Simulation summary

FeSb2 (Pnnm) | MACE-MPA-0 (machine-learned potential) | formation energy from the elements 0.0 eV atom⁻¹ [experiment: formation enthalpy = -0.0522 eV/atom (298 K)]
Ga3AlN4(010) slab (No. 8), 4.7 Å slab | DFT-LDA | conduction band minimum below the vacuum level 4.4 eV
η-AuSn4 (Ccce) | GGA-PBEsol | DOS within ~0.2 eV of EF 0.419 states/eV per atom
In5PAs4 (No. 82), Te on the As site, 25% Te substitution | GGA-PBEsol | lattice constant a 9.806 Å | c 6.209 Å | average nearest-neighbor distance at the 4-coordinate dopant site 2.909 Å | volumetric strain based on volume per atom 8.125 %
In2AlP3(010) slab (No. 9), 12.2 Å slab | DFT-LDA (remark: doubtful: it includes the strain energy of another functional's geometry) | specific surface energy 1.0 J/m^2
SnGe2Te3 (Cm), (010) surface, 6.4 Å film | GGA-PBEsol | conduction band minimum below the vacuum level 4.2 eV
Ge5SiN8 (F-43m) | GGA-PBEsol | C44 234.7 GPa
fcc gold(001) slab, 10.3 Å slab | r²SCAN | DOS within ~0.2 eV of EF 0.252 states/eV per atom
TiPtSi2(100) slab (No. 31), 4.0 Å slab | GGA-PBE | specific surface energy 1.1 J/m^2
Sb2Se3 (antimony triselenide), neutral Sb vacancy (3-fold site) in a sheet, 30-atom supercell | GGA-PBE | calculated largest gap near EF 0.751 eV | calculated HOMO-LUMO gap 0.000 eV
Y3In2N5(11-20) slab (No. 166), 6.9 Å slab | DFT-LDA | calculated minimum direct band gap 0.483 eV
Ta2W2CN3 (No. 42) | GGA-PBEsol | DOS within ~0.4 eV of EF 0.230 states/eV per atom | mixing energy relative to TaWN2 and TaWC2 in the Pmm2 structure -148.2 meV per atom